Computed values

| Compound | Space group | System | Theory | Remark | Result |
|---|---|---|---|---|---|
| BN | P63/mmc | Fe migration by the interstitial mechanism, hexagonal, charge +1, unpaired electrons: 3 | DFT-HSE06 | - | ΔE_m for migration in the (0 0 1) plane 0.46 eV |
| ZrSiS | P4/nmm, no. 129 | S vacancy (V_S) diffusion, path: the easiest | r²SCAN on a learned potential's paths | - | migration energy ΔE_m 2.97 eV |
| zinc-blende ZnS | - | diffusion of interstitial Ca, q=+2 | RPA+ on HSE06's orbitals | this method missed its lab check | E_m (3D) 0.82 eV |
| orthorhombic Si2N2O | Cmc2_1, no. 36 | diffusion of interstitial Ga, q=+1 | DFT-r2SCAN | - | ΔE_m ([0 0 1] direction) 0.58 eV |